Crystal  Symmetry  System  Method  Result
PdKCsBr4  #47  +2.25% shear strain between [100] and [010]  hybrid DFT (HSE06)  calculated lowest direct bandgap 2.571 eV
InGaAl2N4  P-42m  +0.8% uniaxial strain along [001]  DFT (PBEsol)  calculated E_gap 1.86 eV